{"formula": "a 6-atom Nb cluster on monolayer 1T-HfS2", "case": "unreacted with the surface", "xc": "HSE06+D3(BJ)//r2SCAN+rVV10", "remark": "the same calculation in r2SCAN+rVV10 missed its lab check; rests on an intact structure that is metastable against reacting with the surface", "energy of the heaped or upright form less the flat-lying form [eV]": -0.78}
{"formula": "Pd_3/β-Si₃N₄(101̄0), NH₂ density 4.5 nm⁻², NH density 4.5 nm⁻²", "case": "unreacted with the surface", "xc": "rev-vdW-DF2", "remark": "the same calculation in r2SCAN+rVV10 missed its lab check; may include a change of the surface itself; the flat form isn't level", "energy of the heaped or upright form less the flat-lying form [eV]": -0.21}
{"formula": "Fe ad-cluster of 6 atoms on a freestanding MoS₂ sheet one layer thick, lacking one in 16 of its top S atoms", "case": "unreacted with the surface", "xc": "PBEsol", "remark": "the same calculation in r2SCAN+rVV10 missed its lab check; the flat form isn't level", "energy of the heaped or upright form less the flat-lying form [eV]": -1.70}
{"formula": "Fe5 adsorbed on single-layer 1T-PtSe₂", "case": "unreacted with the surface", "xc": "PBEsol", "remark": "the same calculation in r2SCAN+rVV10 missed its lab check; rests on an intact structure that is metastable against reacting with the surface; the flat form isn't level", "energy of the heaped or upright form less the flat-lying form [eV]": -0.33}
{"formula": "a 6-atom Nb cluster on bare tetragonal W2N(001), of the β-Mo2N type", "case": "unreacted with the surface", "xc": "RPBE", "remark": "the same calculation in r2SCAN+rVV10 missed its lab check; a larger cell may hold a lower, longer shape; rests on an intact structure that is metastable against reacting with the surface; the surface is metastable, as it has a lower form", "energy of the heaped or upright form less the flat-lying form [eV]": 0.44}
{"formula": "a 4-atom Nb cluster on hydroxylated monoclinic HfO2(-111), with 2.3 terminal OH and 2.3 bridging OH per nm²", "case": "unreacted with the surface", "xc": "rev-vdW-DF2", "remark": "the same calculation in r2SCAN+rVV10 missed its lab check; rests on an intact structure that is metastable against reacting with the surface", "energy of the heaped or upright form less the flat-lying form [eV]": 0.54}
{"formula": "5-atom Pt cluster on θ-TaN(0001) with a full layer of NH in the sites of the next N", "case": "unreacted with the surface", "xc": "PBEsol", "remark": "the same calculation in r2SCAN+rVV10 missed its lab check; a lower flat form between the capping groups may have been missed; a larger cell may hold a lower, longer shape; rests on an intact structure that is metastable against reacting with the surface; an idealized termination", "energy of the heaped or upright form less the flat-lying form [eV]": -1.76}
{"formula": "Re_4/ML-MoTe₂ (ML = monolayer)", "case": "unreacted with the surface", "xc": "rev-vdW-DF2", "remark": "the same calculation in r2SCAN+rVV10 missed its lab check; rests on an intact structure that is metastable against reacting with the surface; the flat form isn't level", "energy of the heaped or upright form less the flat-lying form [eV]": -0.72}
{"formula": "cluster of 4 Nb atoms on the clean rutile TiO₂(110) surface", "case": "unreacted with the surface", "xc": "r2SCAN+rVV10", "remark": "this method missed its lab check; rests on an intact structure that is metastable against reacting with the surface; depends on the slab's thickness", "energy of the heaped or upright form less the flat-lying form [eV]": 2.25}
{"formula": "Au_2 cluster on Mo(110) with a 1/2 ML (2×1) O overlayer in threefold hollows", "case": "unreacted with the surface", "xc": "PBEsol", "remark": "the same calculation in r2SCAN+rVV10 missed its lab check", "energy of the heaped or upright form less the flat-lying form [eV]": 1.41}
{"formula": "Zn4 cluster on Cu(111)", "case": "unreacted with the surface", "xc": "r2SCAN+rVV10", "remark": "this method missed its lab check; a larger cell may hold a lower, longer shape", "energy of the heaped or upright form less the flat-lying form [eV]": 0.35}
{"formula": "Mg_3 on α-cristobalite SiO₂(101) with 4.9 F/nm²", "case": "unreacted with the surface", "xc": "PBEsol", "remark": "the same calculation in r2SCAN+rVV10 missed its lab check; the flat form isn't level", "energy of the heaped or upright form less the flat-lying form [eV]": 0.06}
{"formula": "Pd_3 cluster on the clean wurtzite ZnO(101̄0) surface", "case": "unreacted with the surface", "xc": "rev-vdW-DF2", "remark": "the same calculation in r2SCAN+rVV10 missed its lab check", "energy of the heaped or upright form less the flat-lying form [eV]": 1.02}
{"formula": "a 4-atom Zn cluster on bare RuAl(110)", "case": "unreacted with the surface", "xc": "PBEsol", "remark": "the same calculation in r2SCAN+rVV10 missed its lab check; a larger cell may hold a lower, longer shape", "energy of the heaped or upright form less the flat-lying form [eV]": 1.04}
{"formula": "Mn_5/F-TiN(111) (full F layer on the next N sites)", "case": "unreacted with the surface", "xc": "PBEsol", "remark": "the same calculation in r2SCAN+rVV10 missed its lab check; a larger cell may hold a lower, longer shape; rests on an intact structure that is metastable against reacting with the surface; an idealized termination", "energy of the heaped or upright form less the flat-lying form [eV]": -1.32}
{"formula": "Fe6 cluster on Co(0001)", "case": "unreacted with the surface", "xc": "r2SCAN+rVV10", "remark": "this method missed its lab check", "energy of the heaped or upright form less the flat-lying form [eV]": 0.22}